Computed values

Crystal & Symmetry & System & Theory & Result \\
\hline
tetragonal ordered In0.5Al0.5P & P-4m2 & biaxial ε_∥ = +1.6%, (001) plane & PW91 & energy relative to the unstrained cell 3.807 meV/atom; mean in-plane stress, positive in tension 1.575 GPa \\
tetragonal CuSnO2 & P4mm & at 2 GPa & LDA & calculated band gap 0.00 eV \\
orthorhombic Al3B4N6P & Imm2 & - & RPBE & density of states within about 0.4 eV of the Fermi level 0.075 states/eV per atom \\
Sr2MnCoO6 & P4/mmm & - & PET-OMat-S (machine-learned potential) & volume 11.6 Å³/atom \\
NiCu3TlAs10 & R3m & - & PBE & largest spin moment on one atom 0.000 μB \\
Al2PAs & P-4m2 & on the lattice of Ga2PAs & PBEsol & static dielectric constant 10.9 \\
orthorhombic FeCoMnNi & Pmmm & +1% [100] uniaxial strain & PBEsol & longest distance from Co to its first shell of neighbours 2.457 Å; mean transverse strain -0.337 % \\
trigonal Ga2AlP3 & P3m1 & uniaxially strained by +2% along [0001], zero transverse strain & PBEsol & energy relative to the unstrained cell 4.048 meV/atom; uniaxial stress, positive in tension 3.309 GPa \\